Crystal & Symmetry & Theory & Static index of refraction (electronic only) & Optical dielectric constant & Refractive index at 589 nm & Static electronic birefringence & Birefringence at 589 nm & Abbe value \\
\hline
MoLa$_{2}$Ba$_{3}$O$_{9}$ & P$\bar{3}$m1, #164 & r2SCAN shifted to the HSE06 gap & 2.09 & 4.35 & 2.15 & 0.017 & 0.017 & 21 \\
ThCs$_{2}$Cl$_{8}$ & C2/m, #12 & r2SCAN+rVV10 shifted to the HSE06 gap & 1.71 & 2.92 & 1.74 & 0.248 & 0.290 & 28 \\
magnesium amidoborane monoammoniate & P2$_{1}$/c, #14 & r2SCAN+rVV10 shifted to the HSE06 gap & 1.58 & 2.50 & 1.60 & 0.012 & 0.013 & 56 \\
C12H17N3O2S & Pc & r2SCAN+rVV10 shifted to the HSE06 gap & 1.74 & 3.03 & 1.78 & 0.071 & 0.075 & 22 \\